First-principles data

Task: estimate the r2SCAN meta-GGA result for the (101) surface plane of Er2 Ga5 Rh3 (Ibam, no. 72).
Answer: surface formation energy 1.35 J/m²

Q: What does r2SCAN meta-GGA give for the (001) surface plane of indium(I) tetrafluoroborate (Pnma, no. 62)?
A: The surface formation energy is 0.09 J/m².

Q: What does r²SCAN+rVV10 give for the (0001) surface of InSe (P-3m1)?
A: The surface formation energy is 0.13 J/m².

Q: What does r2SCAN meta-GGA give for the (110) surface plane of Ga2 Ge1 N4 Zn1 (I-42m, no. 121)?
A: The surface formation energy is 1.99 J/m².

Task: estimate the r2SCAN meta-GGA result for the (001) surface of Mg4Ag2Ga5 (P2/m).
Answer: surface formation energy 0.86 J/m²

Task: estimate the r2SCAN meta-GGA result for the (130) surface plane of Hf4 N2 Tl1 (Cmcm, no. 63).
Answer: surface formation energy 1.41 J/m²

Q: What does r²SCAN+rVV10 give for the (100) surface plane of Bi3 In1 Se8 Sn2 (C2/m, no. 12)?
A: The surface formation energy is 0.37 J/m².

Q: What does DFT (PBEsol) give for the (100) surface of LaPd2Ga (Pnma)?
A: The surface formation energy is 1.27 J/m².

Q: What does r2SCAN meta-GGA give for the (2-1-16) surface of Zn2ScSbO6 (R3) (remark: may be polar)?
A: The surface formation energy is 1.51 J/m².

Q: What does r2SCAN meta-GGA give for the (210) surface of TaGe (Pnma)?
A: The surface formation energy is 0.84 J/m².

Q: What does r2SCAN meta-GGA give for the (121) surface plane of Gd3 Zn11 (Immm, no. 71)?
A: The surface formation energy is 1.31 J/m².

Q: What does r²SCAN+rVV10 give for the (0001) surface plane of Se1 Te7 V3 W1 (R3m, no. 160)?
A: The surface formation energy is 0.18 J/m².

Q: What does r2SCAN meta-GGA give for the (0001) surface plane of Mn3 Nb6 O11 (P-3m1, no. 164) (remark: may be polar)?
A: The surface formation energy is 1.21 J/m².

Q: What does r2SCAN meta-GGA give for the (001) surface plane of Ag1 As4 Ho4 Pd3 (Pm, no. 6)?
A: The surface formation energy is 0.84 J/m².

Q: What does r2SCAN meta-GGA give for the (118) surface plane of As2 Ba2 O2 Zn3 (I4/mmm, no. 139)?
A: The surface formation energy is 0.70 J/m².

Q: What does r2SCAN meta-GGA give for the (01-12) surface of Fe4AlGe (P3m1)?
A: The surface formation energy is 1.59 J/m².

Q: What does r²SCAN+rVV10 give for the (213) surface plane of Ag1 Cu1 Hg1 Sn1 Te4 (I-4, no. 82)?
A: The surface formation energy is 0.45 J/m².

Task: estimate the r2SCAN meta-GGA result for the (11-3) surface of Ni5B2 (C2/c) (no spin).
Answer: surface formation energy 2.65 J/m²

Q: What does r²SCAN+U give for the (211) surface plane of Mg6 Ni1 O8 (Fm-3m, no. 225) (no spin)?
A: The surface formation energy is 2.43 J/m².

Task: estimate the DFT (PBEsol) result for the (110) surface of MgHfIr2 (Fm-3m).
Answer: surface formation energy 2.30 J/m²

Task: estimate the r2SCAN meta-GGA result for the (102) surface plane of In1 Nb3 O9 (P2_1, no. 4) (remark: perhaps lowered by a distortion).
Answer: surface formation energy 0.77 J/m²

Task: estimate the r2SCAN meta-GGA result for the (100) surface plane of Bi1 Sc6 Se3 (P2_1/m, no. 11).
Answer: surface formation energy 0.91 J/m²

Q: What does r2SCAN meta-GGA give for the (021) surface plane of Co2 Er2 Fe1 (Cmce, no. 64)?
A: The surface formation energy is 1.53 J/m².

Task: estimate the r2SCAN meta-GGA result for the (110) surface plane of As4 Ba3 In2 O16 (P2_1/c, no. 14) (remark: may be polar).
Answer: surface formation energy 0.76 J/m²

Q: What does r2SCAN meta-GGA give for the (111) surface plane of Eu1 H6 Pr1 Ru1 (F-43m, no. 216)?
A: The surface formation energy is 0.71 J/m².

Q: What does r2SCAN meta-GGA give for the (100) surface plane of Ge1 Li2 Pb1 S4 (I-42m, no. 121)?
A: The surface formation energy is 0.45 J/m².

Task: estimate the r2SCAN meta-GGA result for the (10-12) surface plane of Al2 Gd1 Si2 (P-3m1, no. 164).
Answer: surface formation energy 0.90 J/m²

Task: estimate the r2SCAN meta-GGA result for the (11-20) surface of Co4AlSi3 (R3).
Answer: surface formation energy 2.26 J/m²

Task: estimate the r2SCAN meta-GGA result for the (111) surface plane of Au2 Cu1 O4 Sb1 (P1, no. 1).
Answer: surface formation energy 0.36 J/m²

Task: estimate the r2SCAN meta-GGA result for the (101) surface plane of Ge1 Ir1 Mg1 (Pnma, no. 62).
Answer: surface formation energy 1.24 J/m²

Q: What does r2SCAN meta-GGA give for the (112) surface plane of Al3 Ga2 Ta2 Zn1 (P-4m2, no. 115)?
A: The surface formation energy is 1.79 J/m².

Task: estimate the r2SCAN meta-GGA result for the (100) surface plane of Au3 Ba1 In3 (Pmmn, no. 59).
Answer: surface formation energy 0.73 J/m²